Calculated properties

orthorhombic BaSi2, uniaxial [001] strain of +1.5%, laterally clamped
functional: PBEsol
strain energy: 1.214 meV atom⁻¹
σ (uniaxial, tension positive): 0.920 GPa

YSc3O8 (space group Cm), under biaxial strain of -1.6% in the (010) plane
functional: SevenNet-l3i5 (machine-learned potential)
strain energy: 4.132 meV atom⁻¹
average of the two in-plane principal stresses (tension taken as positive): -3.566 GPa

CoPt2NiSi2 (space group R3m), under biaxial strain of +1.5% in the (0001) plane
functional: SevenNet-0 (machine-learned potential)
remark: doubtful: it relaxed to a cell whose proportions differ from the given one's by over 8%
strain energy: 3.846 meV atom⁻¹
average of the two in-plane principal stresses (tension taken as positive): 3.030 GPa

FrCsAt2 (space group P4/mmm), under biaxial strain of +0.8% in the (001) plane
functional: optB86b-vdW
strain energy: 0.487 meV atom⁻¹
average of the two in-plane principal stresses (tension taken as positive): 0.201 GPa

TlSe-type InGaTe2 (space group I4/mcm), +2% biaxial strain in the (110) plane
functional: vdW-DF3-opt1
strain energy: 4.097 meV atom⁻¹
average of the two in-plane principal stresses (tension taken as positive): 1.206 GPa

HP-Bi2O3 (space group P31c), -1.6% biaxial strain in the (10-10) plane
functional: CHGNet 0.3.0 (machine-learned potential)
strain energy: 0.872 meV atom⁻¹
average of the two in-plane principal stresses (tension taken as positive): -0.631 GPa

Zn4SeSPo2 (space group I-4), +3% strain applied along the [110] axis
functional: PBEsol
strain energy: 4.239 meV atom⁻¹
σ (uniaxial, tension positive): 1.775 GPa

YInGe2O7 (space group C2), +2% (001) biaxial strain, out-of-plane dimension fixed
functional: PET-OMAD-S (machine-learned potential)
strain energy: 9.446 meV atom⁻¹
average of the two in-plane principal stresses (tension taken as positive): 5.456 GPa

chalcopyrite ZnSnAs2 (space group I-42d), +1% (001) biaxial strain, out-of-plane dimension fixed
functional: PBEsol
strain energy: 2.043 meV atom⁻¹
average of the two in-plane principal stresses (tension taken as positive): 1.286 GPa

α-SrSiO3 (space group C2/c), +1.6% biaxial strain in the (100) plane, other dimensions held
functional: r²SCAN
strain energy: 4.544 meV atom⁻¹
average of the two in-plane principal stresses (tension taken as positive): 2.931 GPa

InGaS3 (space group Cmc21), -3% uniaxial strain along [100]
functional: LDA
strain energy: 6.436 meV atom⁻¹
σ (uniaxial, tension positive): -3.262 GPa

Si (space group Ia-3), -1.6% biaxial strain in the (001) plane
functional: vdW-DF2
strain energy: 6.143 meV atom⁻¹
average of the two in-plane principal stresses (tension taken as positive): -3.079 GPa

WO3 (space group P21/c), sheared by +1.2% between the [001] and [010] axes
functional: r²SCAN
strain energy: 0.321 meV atom⁻¹
shear stress: 0.648 GPa

Ir4Ni (space group R-3m), under biaxial strain of -3% in the (0001) plane
functional: PET-OMat-S (machine-learned potential)
strain energy: 58.52 meV atom⁻¹
average of the two in-plane principal stresses (tension taken as positive): -24.21 GPa

SnGe7Si4 (space group P1), under biaxial strain of +0.8% in the (001) plane
functional: GFN1-xTB (tight binding)
strain energy: 1.400 meV atom⁻¹
average of the two in-plane principal stresses (tension taken as positive): 1.157 GPa

GaAl2N3 (space group Immm), under biaxial strain of -1.5% in the (010) plane
functional: PBEsol
strain energy: 5.948 meV atom⁻¹
average of the two in-plane principal stresses (tension taken as positive): -7.240 GPa

zinc-blende InSb (space group F-43m), +4.5% biaxial strain in the (111) plane
functional: PBEsol
strain energy: 34.48 meV atom⁻¹
average of the two in-plane principal stresses (tension taken as positive): 3.232 GPa

ordered MgS0.5Se0.5 (space group R-3m), under biaxial strain of +0.5% in the (0001) plane
functional: PET-OMAD-S+D3(BJ) (machine-learned potential)
strain energy: 0.430 meV atom⁻¹
average of the two in-plane principal stresses (tension taken as positive): 0.748 GPa

Ga2AlPAs2 (space group I-4m2), under biaxial strain of +0.8% in the (001) plane
functional: PBEsol
strain energy: 0.938 meV atom⁻¹
average of the two in-plane principal stresses (tension taken as positive): 0.931 GPa

GaAlNP (space group P3m1), -1.5% uniaxial strain along [11-20]
functional: rSCAN
strain energy: 1.853 meV atom⁻¹
σ (uniaxial, tension positive): -2.688 GPa

AlGa2P2Sb (space group Cm), under biaxial strain of -2% in the (100) plane
functional: PET-OMAD-S (machine-learned potential)
strain energy: 8.010 meV atom⁻¹
average of the two in-plane principal stresses (tension taken as positive): -2.861 GPa

Mg2CdHgS2Se2 (space group Pmm2), under biaxial strain of +3% in the (010) plane
functional: PET-MAD-S 1.6 (machine-learned potential)
strain energy: 12.30 meV atom⁻¹
average of the two in-plane principal stresses (tension taken as positive): 2.559 GPa

Zn2Hg4Se5Te (space group P3m1), under biaxial strain of +3% in the (10-10) plane
functional: Stillinger-Weber (force field)
strain energy: 12.24 meV atom⁻¹
average of the two in-plane principal stresses (tension taken as positive): 2.387 GPa

CdP2 (space group Pna21), -1.5% strain applied along the [010] axis
functional: r²SCAN
strain energy: 0.992 meV atom⁻¹
σ (uniaxial, tension positive): -0.903 GPa